First-principles data

Formula & Symmetry & System & Theory & Result \\
\hline
SrNi$_2$(PO$_4$)$_2$ & P$\bar{1}$ & - & r²SCAN+U & phonon cutoff frequency 1163 cm-1; highest LO phonon frequency at Γ 1163 cm-1; average phonon frequency 457 cm-1; equivalent Debye temperature for the first phonon frequency moment 877 K; largest phonon band gap 247 cm-1; ZPVE 85.1 meV per atom \\
TbAl$_2$Si$_2$ & P$\bar{3}$m1 & - & r2SCAN & electrical resistivity along the a axis at room temperature 11 μΩ-cm; ρ$_c$(300 K) 110 μΩ-cm \\
ZnBeSe$_2$ & Pmn2$_1$ & T = 300 K & r2SCAN & frequency below which phonons contribute 50% of κ$_L$ in 100 nm grains 79 cm-1; frequency below which phonons contribute 90% of κ$_L$ in 100 nm grains 158 cm-1 \\
MnPtAsO6 & C2/c & at 600 K & r²SCAN+U & median speed of heat-carrying phonons along the lowest-κ direction 1.6 km s⁻¹; median relaxation time of heat-carrying phonons along the lowest-κ direction 6.1 ps \\
BaMnIrO$_6$ & P312 & - & r²SCAN+U and HSE06 & frequency of the most intense IR-active phonon 462 cm-1; IR intensity of the most intense mode 6425 km/mol; summed IR intensity ΣI_IR 9470 km/mol; max. polar LO freq. 699 cm-1 \\
potassium hafnium fluoride & C2/c & T = 300 K & r2SCAN & frequency below which phonons contribute 50% of κ$_L$ in 100 nm grains 56 cm-1; frequency below which phonons contribute 90% of κ$_L$ in 100 nm grains 345 cm-1 \\
La$_3$TaO$_7$ & P$\bar{1}$ & - & r2SCAN & La root mean square displacement (1D RMSD) at 0 K 0.033 Å; Ta root mean square displacement (1D RMSD) at 0 K 0.028 Å; O root mean square displacement (1D RMSD) at 0 K 0.059 Å \\
BiSc$_2$IrO$_8$ & Cmmm & T = 600 K & r2SCAN & frequency below which phonons contribute 50% of κ$_L$ in 100 nm grains 94 cm-1; frequency below which phonons contribute 90% of κ$_L$ in 100 nm grains 257 cm-1 \\